Computed values

formula	space group	case	method	remark	energy of substitution [eV]
monoclinic HfO2	P21/c	Rh substituting for Hf, 1 in 8	r²SCAN	doubtful: two programs disagree under PBEsol	10.1
Rb₂Cd₂OSe₂	No. 12	phosphorus substitutional on selenium, 1/8 substitution	GGA-PBEsol	doubtful	2.4
Zr₄PtGa	No. 97	yttrium substitutional on zirconium, 1/16 substitution	BEEF-vdW	-	0.3
6H-SiC	P63mc	O substituting for C (site 3 of 3), 1 in 24	r2SCAN+D3(BJ)	doubtful: the cell, or its vacuum, may be too small for this result	-0.3
Mg₆Rh₂Pt	No. 164	copper substitutional on rhodium, 1/8 substitution	r2SCAN+rVV10	-	1.3
Ti₂TaB₆	No. 191	gallium substitutional on boron, 1/18 substitution	HSE	-	4.2
H₄Pb₂CuO₄Cl₂	No. 99	selenium substitutional on chlorine (1-fold site), 1/4 substitution	GGA-PBEsol	-	2.3
Pb₄S₃Se	No. 47	arsenic substitutional on selenium, 1/4 substitution	HSE	doubtful: it includes the strain energy of another functional's geometry	1.9
Pd₈Zn₂Se	No. 123	phosphorus substitutional on selenium, 1/4 substitution	HSE	-	-1.1
In7As3Sb4	C2/m	Hg substituting for In (next to 1 As and 5 Sb), 1 in 21	HSE	-	0.4
Sn2S3Se	-	Bi substituting for Se in a sheet, 1 in 6	HSE	doubtful: it includes the strain energy of another functional's geometry	2.2
Cd₅HgS₄Te₂	No. 1	selenium substitutional on sulfur (site 3 of 4), 1/16 substitution	SCAN+rVV10	doubtful: it includes the strain energy of another functional's geometry	0.2
TaMnB₄	No. 191	chromium substitutional on manganese, 1/8 substitution	PET-OMat-S (machine-learned potential)	-	-0.1
Ca₄SeTe₃	No. 65	sulfur substitutional on selenium, 1/4 substitution	r²SCAN	-	-0.1
ZrTi₂N₃	No. 164	phosphorus substitutional on nitrogen (site 4 of 4), 1/24 substitution	GGA-PBEsol	-	4.3
Pd5AgSe	P4/mmm	Mn substituting for Pd (12-fold site), 1 in 20	r2SCAN+rVV10	-	-0.6